{"compound": "wurtzite GaP", "space_group": "P63mc", "system": "(11-20) surface, 3.8 Å film", "measured": "GaP (F-43m): surface energy = 0.94 J/m² ((110) face, fracture energy, fracture experiments)", "method": "GGA-PBEsol", "surface formation energy [J m⁻²]": 0.66}
{"compound": "ordered TiGe0.5Si1.5(1 0 0)", "space_group": "C2, no. 5", "system": "6.3 Å thin film", "method": "GGA-PBEsol", "workfunction [eV]": 4.28}
{"compound": "ordered Ga0.2Al0.8Sb", "space_group": "Cm, no. 8", "system": "Te_Sb center (next to 4 Al), 1/15 substitution", "measured": "Ga0.2Al0.8Sb (alloy, F-43m): band gap = 1.49 eV (300 K, cast ingot, p-type 8.6e17 to 2.8e18 cm-3, optical)", "method": "GGA-PBEsol", "theoretical largest gap near EF [eV]": 0.872, "theoretical gap between the highest occupied and lowest unoccupied levels [eV]": 0.000}
{"compound": "Y2MgC2(11-20)", "space_group": "P-6m2, no. 187", "system": "5.6 Å thin film", "method": "GGA-PBEsol", "workfunction [eV]": 3.28}
{"compound": "ordered Mo0.25W0.75S2", "space_group": "R3m, no. 160", "system": "isolated sheet, 2 layers thick", "method": "GGA-PBEsol", "hole effective mass (harmonic mean over directions) [m_e]": 0.951}
{"compound": "AlInScN3(11-20)", "space_group": "P3m1, no. 156", "system": "9.4 Å thin film", "method": "GGA-PBEsol", "valence band maximum below the vacuum level [eV]": 4.24}
{"compound": "Al3Zn2(0 0 1)", "space_group": "Immm, no. 71", "system": "14.1 Å thin film", "method": "GGA-PBEsol", "mean nearest-neighbour (NN) spacing [Å]": 2.749, "distance between the top and bottom atomic planes of the slab [Å]": 12.52, "minimum atomic pair distance r_min [Å]": 2.726}
{"compound": "Ge2SbGaTe5", "space_group": "P3m1", "system": "Si substituting for Sb, 1 in 4", "method": "MACE-MPA-0 (machine-learned potential)", "remark": "doubtful: it includes the strain energy of another functional's geometry", "substitutional energy [eV]": 0.65}
{"compound": "SnGeSeTe(0 1 0)", "space_group": "Cm, no. 8", "system": "4.2 Å thin film", "method": "GGA-PBEsol", "electron affinity [eV]": 3.93}
{"compound": "rock-salt lithium chloride(1 1 0)", "system": "14.3 Å thin film", "measured": "bulk LiCl (rock-salt, Fm-3m): band gap = 9.5 eV (approximate)", "method": "HSE06+D3(BJ)", "theoretical E_gap [eV]": 6.38}
{"compound": "ordered AlAs0.25P0.75", "space_group": "Pm, no. 6", "method": "DFT-LDA", "heat of formation [eV/atom]": -0.31}
{"compound": "SrTe (strontium telluride)", "system": "(110) thin film, ~9 Å thick", "method": "DFT-LDA", "theoretical Eg (direct) [eV]": 2.048}
{"compound": "1T-platinum diselenide", "space_group": "P-3m1, no. 164", "system": "isolated sheet, 2 layers thick", "method": "rev-vdW-DF2", "electron affinity [eV]": 4.75}
{"compound": "LiMnPO4", "space_group": "I-4", "system": "(100) surface, 4.8 Å film", "method": "GGA-PBEsol", "surface formation energy [J m⁻²]": 0.41}
{"compound": "Ni7Pt5Fe4", "space_group": "Cmm2, no. 35", "method": "r2SCAN+rVV10", "N(E) within ~0.4 eV of EF [states/eV per atom]": 0.586, "spin polarization near the Fermi level [%]": -55.22, "largest atomic spin magnetic moment [μB]": 3.349}
{"compound": "CoNiS2(10-10)", "space_group": "P-3m1, no. 164", "system": "11.6 Å thin film", "method": "GGA-PBEsol", "theoretical E_gap [eV]": 0.00}